DFT results

VHfSe4 (#164) (superlattice with a 2 + 2 repeat) was studied in LDA, where its theoretical band gap equals 0.0 eV.

InAlGa2O4 (#166) (superlattice with a 1 + 1 repeat) was studied in PBEsol, where its theoretical band gap equals 0.0 eV.

Cu3NiPd4 (#123) was studied in HSE06, where its theoretical band gap equals 0.0 eV.

Within HSE06, ZnNi2Fe2Ta (#115) (superlattice with a 2 + 2 repeat) is found to have a theoretical band gap of 0.0 eV.